Calculated properties

monoclinic Al$_6$P$_5$Sb (C2, monoclinic)
functional: BEEF-vdW
remark: doubtful: it includes the strain energy of another functional's geometry
formation energy: -0.53 eV/atom

tetragonal Ag$_3$Cu (P4/nmm, tetragonal), (101) facet, slab thickness = 8.4 Å
functional: DFT-r2SCAN
average DOS within approximately ±0.2 eV of the Fermi level: 0.348 states/eV per atom

rhombohedral LiLa$_2$FeO$_6$ (R-3, rhombohedral), bromine at the lithium position (BrLi), 1/4 substitution
functional: mBEEF
remark: not the ground state
net μ$_{spin}$ per cell: 14 Bohr magnetons
maximum site-projected spin moment: 3.234 Bohr magnetons

tetragonal ordered Ge$_{0.2}$Si$_{0.8}$ (I4$_1$/a, tetragonal), phosphorus at the germanium position (PGe), 1/8 substitution
functional: DFT-PBEsol
substitution energy: 0.20 eV

tetragonal Y$_2$RuIr$_3$Ga$_4$ (P-4m2, tetragonal), neutral gallium vacancy (VGa) (site 2 of 3), 30-atom simulation cell, with respect to the elemental phases
functional: DFT-PBEsol
ΔE$_f$: 1.11 eV

NbCr (Pm-3m), neutral Cr vacancy, 32-atom cell
functional: DFT-r2SCAN
average outward breathing displacement of the defect's nearest neighbours: -0.056 angstrom
maximum atomic displacement in the host lattice: 0.056 angstrom

trigonal ordered Na$_{0.5}$Li$_{0.5}$BeAs (P-3m1, trigonal), (11-20) facet, slab thickness = 5.7 Å
functional: DFT-r2SCAN
ionisation energy: 4.75 eV

tetragonal LaNiGe$_3$ (I4mm, tetragonal), aluminum at the germanium position (AlGe) (5-fold site), 1/15 substitution
functional: DFT-r2SCAN
substitution energy: -0.01 eV